Simulation summary

| Compound | Theory | Remark | Energy of the substitutional Li above the most stable state of Li there [eV] | Energy of the pair of substitutional Li and a vacancy on Rh sites above the most stable state of Li there [eV] | Energy of the Li interstitial or interstitialcy above the most stable state of Li there [eV] |
|---|---|---|---|---|---|
| Li transport along the Σ11 (113)/[1-10] symmetric tilt grain boundary in face-centred cubic Rh | RPBE | the same calculation in r2SCAN missed its lab check | 0.00 | 1.20 | 1.45 |